DFT results

We ran DFT (r2SCAN) on Fe₂Co₃Ni₃ (space group P4̄m2, tetragonal) and found that its density of states within about 0.2 eV of the Fermi level is 0.663 states/eV per atom, its spin polarisation near the Fermi level is -61.58 % and its largest spin moment on one atom is 3.032 μB.